CaTa4N6 (space group Cmcm) / r2SCAN / states at Fermi level with spin-orbit coupling: 0.16 per eV per atom / cohesive energy with spin-orbit coupling: 6.85 eV/atom
Tl3CrU2S6 (space group C2/m, No. 12) / r2SCAN+rVV10 / net magnetic moment: 0.8 μB/atom
ferberite (iron tungstate) / HSE06 / calculated band gap: 2.2 eV
Ni7AlGe2 (space group I4/mmm, No. 139) / r2SCAN / colour CIELAB (L*): 81 / colour CIELAB (a*): 2 / colour CIELAB (b*): 8 / colour CIELAB (C*): 8